{"formula": "wurtzite GaN", "sg": "P63mc", "case": "F on N's site next to In on Ga's site, charge +2, atom: In with 3 N at 2.06 to 2.07 Å and 1 F at 2.27 Å, part of the defect", "xc": "HSE06 ΔSCF on r2SCAN geometries", "remark": "such values missed their lab check, which had only other elements", "core-level In 3d binding-energy shift (relative to In on Ga's site at charge 0) [eV]": 1.60}
{"formula": "a-InGaZnO (In:Ga:Zn = 3:2:1)", "case": "O atom (bonded to 2 In and 1 Ga; 2.57 Å from the defect) at an O vacancy with one H 2.4 Å away (charge -1; as H on metal; the missing O was bonded to 1 In, 1 Ga and 2 Zn; the metals nearest to the vacant site are In at 1.7 Å, In at 1.9 Å, Ga at 2.5 Å, In at 2.5 Å and In at 3.4 Å)", "xc": "r2SCAN", "remark": "such values missed their lab check; a learned potential made the glass; it may ionize in a larger cell; metals trap two of the electrons, and in HSE06 such forms are almost never as stable as charge +1", "quadrupole coupling C_Q of ¹⁷O [MHz]": 5.30, "field-gradient asymmetry η": 0.39}
{"formula": "2H-MoSe2", "sg": "P6_3/mmc, #194", "case": "interstitial Pt atom, using elemental reference phases for the atomic chemical potentials", "xc": "r2SCAN+rVV10 with HSE06 band edges", "remark": "a lower state may be missing; not checked against measurements", "formation energy with Fermi level in mid gap [eV]": 1.96, "most stable charge with Fermi level in mid gap [e]": 0.00}
{"formula": "ordered Hf0.5Zr0.5O2", "sg": "Pc, #7", "case": "S replacing O, 2Hf+2Zr-coordinated O site (mean 2.19 Å), net spin polarization 1 μB in the +5 charge state and 0 μB in the +4 charge state, +4 state taken in its metastable configuration", "xc": "DD-r2SCAN", "remark": "it has rearranged away from the named sites; one charge is never the lowest (negative U); an unsure charge correction; a lower structure may be missing; such values missed their lab check", "relaxation energy (charge +5, from the geometry of charge +4) [eV]": 1.58, "relaxation energy (charge +4, from the geometry of charge +5) [eV]": 2.38}
{"formula": "amorphous oxide of In and Ga in the atomic ratio 1:5", "case": "O atom (bonded to 3 Ga; 3.05 Å from the defect) at an O vacancy holding one H (charge +1; as H on metal; the missing O was bonded to 1 In and 2 Ga; nearest metals Ga at 1.7 Å, In at 2.1 Å, Ga at 2.3 Å, Ga at 3.2 Å and Ga at 3.4 Å)", "xc": "LAK on r2SCAN geometries", "remark": "such values missed their lab check; a learned potential made the glass", "quadrupole coupling C_Q of ¹⁷O [MHz]": 5.04}
{"formula": "reaction Ti(C6H6)* → Ti(cyclo[CCHCHCHCHCH])* + H* on Si/Ti-terminated C54-TiSi2(131) (axes a < b < c)", "xc": "r2SCAN+rVV10//rev-vdW-DF2", "remark": "the same calculation in rev-vdW-DF2 missed its lab check", "activation barrier from the adsorbed reactant [eV]": 0.98}
{"formula": "a-SiO2 functionalized with OH at 4.1 groups/nm²", "case": "C atom (in C6H18N3Sn; bonded to 3 H and N; one of 6 alike) of the adsorbed product of the step O-H* + Sn(NMe2)4 → O-Sn(NMe2)3* + HNMe2, θ = 0.69 nm⁻²", "xc": "r2SCAN+rVV10", "remark": "one small patch, and a learned potential made the glass; the surface is metastable, as it has a lower form; the product may have lower forms", "shortest bond length C-H [Å]": 1.09, "longest bond length C-H [Å]": 1.10, "bond length C-N [Å]": 1.46, "height above the adsorbate-free surface's top heavy atom [Å]": 2.5}
{"formula": "3C-SiC", "sg": "F-43m, #216", "case": "Al–B defect pair (Al_Si–B_Si), 3C polytype, charge -1, Cs symmetry, local vibrational mode: the 2nd highest of 2, mainly a stretch of C-B, in a phonon gap", "xc": "PBEsol at r2SCAN's lattice", "remark": "its lab check passed, but had no case like this", "harmonic wavenumber [cm-1]": 681}
{"formula": "tetragonal (P42/nmc) ZrO2 co-doped with 12.5 at.% Sc and 6.25 at.% Mo (cation basis)", "case": "zero pressure, one Zr26Sc4Mo2O64 SQS", "xc": "PBEsol", "remark": "the same calculation in r2SCAN+rVV10 missed its lab check", "mean static permittivity (at fixed strain)": 39.5, "lowest principal static permittivity (at fixed strain)": 24.7, "middle principal static permittivity (at fixed strain)": 43.7, "highest principal static permittivity (at fixed strain)": 50.1}
{"formula": "amorphous oxide of In and Zn in the atomic ratio 1:5", "case": "O atom (bonded to 2 In and 1 Zn; 3.61 Å from the defect) at interstitial H (charge +1; as a hydroxyl; nearest metals Zn at 2.4 Å, Zn at 2.4 Å, Zn at 2.5 Å, Zn at 2.8 Å and Zn at 2.8 Å)", "xc": "r2SCAN", "remark": "such values missed their lab check; a learned potential made the glass", "quadrupole coupling C_Q of ¹⁷O [MHz]": 4.98, "field-gradient asymmetry η": 0.17}
{"formula": "ferroelectric o-phase (Pca21) HfO2 (001) layer between two grounded Ti-terminated TiN (111) contacts", "case": "8 cation planes thick, rock-salt TiN strained to fit the film, abrupt single-domain model, polarization counted from cubic fluorite, with 1 O added for each outermost cation at its top interface, polarized away from the top interface", "xc": "r2SCAN+rVV10", "remark": "not checked against measurements; includes any change in the interface's reconstruction", "energy change from the stoichiometric interface (relative to O2 at 0 K, uncorrected) [eV per O added]": -5.27}
{"formula": "C1 Hf1", "sg": "Fm-3m, #225", "case": "Zr replacing Hf, Δμi ≤ 0 and vacancy E_f ≥ 0 as the only bounds on the rich limits, no limits from other compounds", "xc": "PBEsol on r2SCAN geometries", "remark": "not checked against measurements", "solution energy (Hf-rich, Zr from bulk Zr) [eV]": -0.63, "solution energy (C-rich, Zr from bulk Zr) [eV]": -1.85}
{"formula": "single Pt adatom at a close-packed step on the Rh(100) surface", "xc": "transition-state theory on PBEsol", "remark": "the same calculation in r2SCAN+rVV10 missed its lab check on barriers; the prefactor is assumed, and may be tenfold off", "rate per path of descending the step by exchange (25 °C) [s⁻¹]": 2.4e-10, "rate per path of descending the step by exchange (100 °C) [s⁻¹]": 6.2e-06, "rate per path of descending the step by exchange (250 °C) [s⁻¹]": 0.67, "rate per path of descending the step by exchange (400 °C) [s⁻¹]": 410}
{"formula": "corundum (Al2O3)", "case": "interstitial Pt atom, spin magnetic moments of 0 and 1 μB in charge states +2 and +1, respectively", "xc": "HSE06", "remark": "such values missed their lab check", "emission width at 0 K (electron capture at charge +2) [eV]": 0.58, "emission width at 0 K (hole capture at charge +1) [eV]": 0.60}
{"formula": "TiC", "sg": "Fm-3m", "case": "Os on C's site", "xc": "PBEsol on r2SCAN geometries", "remark": "not checked against measurements", "solution energy (against bulk Os and diamond) [eV]": 7.01}
{"formula": "one N atom replacing one O atom in amorphous Ga-Zn oxide (Ga:Zn atomic ratio 1:1)", "case": "O site, d(Ga–O) = 1.85, 1.86, 1.87 Å in the defect-free cell", "xc": "HSE06 (relaxed in HSE06)", "remark": "a learned potential made the glass; not checked against measurements, and a related check on crystals missed; one site in one model", "effective correlation energy U [eV]": 0.18}